Simulation summary

Compound & Space group & Theory & Result \\
\hline
C$_{6}$H$_{4}$Ag$_{2}$N$_{4}$ & P2$_{1}$/c & r2SCAN+rVV10 & nearest neighbours (C–H) 1.08 Å; nearest neighbours (C–N) 1.34 Å; nearest neighbours (C–C) 1.40 Å; nearest neighbours (Ag–N) 2.07 Å \\
BaCu$_{2}$In$_{3}$ & P6/mmm & DFT (r2SCAN) & formation energy -0.27 eV/atom \\